DFT results

MnCrO4, two-dimensional crystal by DFT (PBEsol) → near-Fermi-level density of states (DOS, window half-width ≈ 0.2 eV) 0.428 states/eV per atom, spin polarization near the Fermi level 100 %
Fe4SeTe3 (space group P4mm, tetragonal), [100] axis strained by -4.5%, remaining dimensions unchanged by DFT (LDA) → near-Fermi-level density of states (DOS, window half-width ≈ 0.2 eV) 0.616 states/eV per atom, spin polarization near the Fermi level 15.06 %, largest atomic spin magnetic moment 2.295 μB
TiZrS4 (space group P-6m2, hexagonal), fixed TiMoS4 cell by rev-vdW-DF2 (remark: doubtful) → near-Fermi-level density of states (DOS, window half-width ≈ 0.2 eV) 0.189 states/eV per atom
RuPdGe2 (space group P21, monoclinic), ε_biax = +1.2% in the (001) plane by DFT (PBE) (remark: doubtful) → near-Fermi-level density of states (DOS, window half-width ≈ 0.2 eV) 0.201 states/eV per atom
GaS (space group P63/mmc, hexagonal), initial structure: wurtzite by r2SCAN+D3(BJ) → near-Fermi-level density of states (DOS, window half-width ≈ 0.2 eV) 0.330 states/eV per atom, mean Fermi speed 7.022 10⁵ m/s, total energy with respect to the P-6m2 structure 411.1 meV per atom
Sr2TiRuO6 (space group P4/mmm), at 1.5 GPa by TPSS → near-Fermi-level density of states (DOS, window half-width ≈ 0.2 eV) 0.309 states/eV per atom, spin polarization near the Fermi level 21.54 %, largest atomic spin magnetic moment 0.790 μB
Re2SeTe3 (space group P3m1, trigonal), at 6 GPa by PBE+D3(BJ) → near-Fermi-level density of states (DOS, window half-width ≈ 0.2 eV) 0.682 states/eV per atom
TaNbVSi6 (space group P2) by DFT (LDA) (remark: doubtful: the k-mesh, or the interpolation on it, may be too coarse) → near-Fermi-level density of states (DOS, window half-width ≈ 0.2 eV) 0.439 states/eV per atom